Computed values

We ran r²SCAN on cubic lithium gallium nitride [Ia3̄, cubic] and found that its wavenumber of the highest-lying longitudinal polar phonon is 765 cm-1.
When tetragonal Ta₂FePdSn₂ [I4̄2d, tetragonal] is calculated with r²SCAN, the wavenumber of the highest-lying longitudinal polar phonon is 314 cm-1.
When orthorhombic Ca₂PdO₄ [Pbam, orthorhombic] is calculated with r²SCAN, the wavenumber of the highest-lying longitudinal polar phonon is 625 cm-1.
When monoclinic SbB₃O₆ [C2, monoclinic] is calculated with r²SCAN, the wavenumber of the highest-lying longitudinal polar phonon is 1530 cm-1.
We ran r²SCAN on ErVO4 [I41/a] and found that its wavenumber of the highest-lying longitudinal polar phonon is 920 cm-1.
We ran r²SCAN on tetragonal ScSnTaO₆ [P4₂nm, tetragonal] and found that its wavenumber of the highest-lying longitudinal polar phonon is 801 cm-1.
When Ca3P2 [C2/m] is calculated with r2SCAN and r2SCAN+rVV10, the wavenumber of the highest-lying longitudinal polar phonon is 366 cm-1.
When cubic Li₂ZnGe [F4̄3m, cubic] is calculated with r²SCAN, the wavenumber of the highest-lying longitudinal polar phonon is 376 cm-1.
When orthorhombic PtSiS [Pca2₁, orthorhombic] is calculated with r²SCAN, the wavenumber of the highest-lying longitudinal polar phonon is 485 cm-1.
When rhombohedral ZnIn₂TiO₆ [R3, rhombohedral] is calculated with r²SCAN, the wavenumber of the highest-lying longitudinal polar phonon is 713 cm-1.
We ran r2SCAN+U and HSE06 on o-lithium manganese(III) oxide and found that its wavenumber of the highest-lying longitudinal polar phonon is 769 cm-1.
We ran r2SCAN and r2SCAN+rVV10 on orthorhombic Cs₃Na₂SnP₃ [Cmce, orthorhombic] and found that its wavenumber of the highest-lying longitudinal polar phonon is 313 cm-1.